With rVV10, we obtain for parkerite-type Pd3Bi2Se2 a density of states within about 0.4 eV of the Fermi level of 0.343 states/eV per atom. Calculations on monoclinic ordered SnSe1.25Te0.75 in Pm, #6 with rev-vdW-DF2 yield a density of states within about 0.4 eV of the Fermi level of 0.339 states/eV per atom.